DFT results

Task: estimate the DFT (PBEsol) result for cubic Ir2ZnSe4 [Fd-3m, cubic].
Answer: volume 20.4 Å³/atom

Task: estimate the SevenNet-l3i5 (machine-learned potential) result for KSrIrH6 [F-43m].
Answer: bulk modulus 43 GPa